DFT results

At the r2SCAN level, a pair made of C replacing Si and a H interstitial (C_Si–H_i) in α-quartz silica (charge -1, C1 symmetry, local vibrational mode: the 5th highest of 6, mainly a stretch of O-C, in a phonon gap) (remark: its lab check passed, but had no case like this) shows a harmonic vibrational frequency of 992 cm⁻¹, a harmonic frequency with ¹³C substituted for ¹²C at the defect C atom of 981 cm⁻¹ and a harmonic vibrational frequency with ¹⁸O substituted for ¹⁶O at an O site 1.41 Å from the defect C atom of 970 cm⁻¹. At the optB88-vdW//rev-vdW-DF2 level, the reaction N2H4* + F* → NH2NH* + HF* on Mo/N-terminated β-Mo2N(001) (remark: the same calculation in rev-vdW-DF2 missed its lab check; a lower minimum lies just before the saddle) shows an ETS − EIS, with the reactants adsorbed separately as the initial state of 1.07 eV. At the ωB97M-V//r2SCAN+rVV10 level, the reaction [C5H7O2]* + Ru(chd)(CO)3 → [C5H7O2]Ru(chd)(CO)2* + CO (Ru(chd)(CO)3 = tricarbonyl(1,3-cyclohexadiene)ruthenium) at a full inhibitor layer of acetylacetone (enol) (bound by Hacac + NH2* → C5H7O2* + NH3; 3.4 per nm²), less one molecule per cell, on amorphous Si3N4 with 4.3×10¹⁴ cm⁻² NH2 and 4.3×10¹⁴ cm⁻² NH (1.16 nm² of surface per supercell) (remark: not checked against measurements; a lower path may exist; from a constrained structure, not a true saddle; its edge-sharing tetrahedra may be unusually reactive; one patch of a glass that a learned potential made; the slab has a lower form) shows a ΔE‡ relative to the separated reactants of 1.06 eV and a reaction barrier from the adsorbed state of 1.92 eV. At the ωB97M-V//PBE0-D3(BJ) level, the gas-phase reaction PEt3 + NH3 → PEt2(NH2) + C2H6 (remark: not checked against measurements; the barrier from the reactants' complex may be much higher) shows a one-step enthalpic barrier at 298 K, measured from the isolated reactants of 285.9 kJ/mol, a ΔG‡ (298 K, 1 bar), one step, relative to separated reactants of 331 kJ/mol, a ΔG‡ (500 K, 1 bar), one step, relative to separated reactants of 362 kJ/mol and a ΔG‡ (700 K, 1 bar), one step, relative to separated reactants of 391 kJ/mol. According to rev-vdW-DF2, the reaction Hdmap* → dmap* + H* on Ni-terminated δ-Ni2Si(100) (axes b < a < c) (Hdmap: 1-dimethylamino-2-propanol, dmap: 1-dimethylamino-2-propoxide) has a length of the breaking O-H bond in the transition state of 1.52 Å, an absolute value of the transition-state imaginary frequency, frozen slab of 690 cm⁻¹, a net Bader charge of the adsorbate at the transition state of -0.31 e and a zero-point energy correction to the forward activation energy of -0.22 eV. At the r2SCAN level, an O atom (bonded to 1 In and 2 Ga; 3.04 Å from the defect) at an O vacancy (charge 0; the missing O was bonded to 3 In; nearest metals In at 1.7 Å, In at 2.1 Å, In at 2.4 Å, Ga at 2.9 Å and Ga at 3.5 Å) in melt-quenched amorphous InGaZnO4 (quench rate 3 K/ps) (remark: not checked against measurements; a learned potential made the glass; with the core hole its sign may differ) shows an O 1s BE shift (initial state only) vs. mean O BE of the defect-free film of -0.45 eV and an initial-state contribution to the O 1s binding energy shift, referenced to the same atom with no defect present of 0.13 eV. At the r2SCAN+rVV10//rev-vdW-DF2 level, the reaction CH3C(CH)CH2* + O* → CH2C(CH)CH2* + OH* on Ru(10-15) (remark: the same calculation in rev-vdW-DF2 missed its lab check) shows an ETS − EIS, with the reactants adsorbed separately as the initial state of 1.50 eV. According to ωB97M-V//r2SCAN+rVV10, CHF3/Si(100)-(2×1)-H (one H bonded to each dimer atom) (intact molecule, surface coverage 0.85 nm^-2) (remark: not checked against measurements) has an adsorption energy (negative if bound) of -0.22 eV.